* NiPdF5 (P-1): HSE06 calculated band gap 2.65 eV
* LaZn3As3 (Pnma): HSE06 calculated band gap 0.44 eV
* VF₄ (P2₁/c): HSE06 calculated band gap 4.03 eV
* BiWO₄ (Cmcm): HSE06 calculated band gap 0.00 eV
* CaYbAsBr (R3m): HSE06 calculated band gap 1.36 eV
* Ca2YWO6 (P21/c): r2SCAN+U calculated band gap 1.18 eV
* SiSe₂ (Cmc2₁): HSE06 calculated band gap 1.83 eV [experiment: SiSe2 (phase not stated): band gap = 2.4 eV]
* Gd₃Ag₃GeSi₂ (P6̄2m): r²SCAN calculated band gap 0.00 eV
* Rh6Ga2B (Fm-3m): r²SCAN calculated band gap 0.00 eV
* RuW2Se4 (P-1): HSE06 calculated band gap 1.05 eV
* ordered Cs₁.₅Na₀.₅AuAs (Pm): r2SCAN+rVV10 calculated band gap 1.01 eV
* BiCu3S4 (I-42m): HSE06 calculated band gap 0.00 eV
* Ce3Pt3In2Sn (Amm2): r²SCAN calculated band gap 0.00 eV
* Tl₈PaSe₆ (R3̄): r2SCAN+rVV10 calculated band gap 0.25 eV
* claudetite II (As₂O₃) (P2₁/c): GW (G0W0@r2SCAN) calculated band gap 5.50 eV [experiment: band gap = 4.0 eV (monoclinic)]
* NdBi₃O₄Br₄ (Amm2): r2SCAN+rVV10 (remark: 4f levels left out) calculated band gap 2.70 eV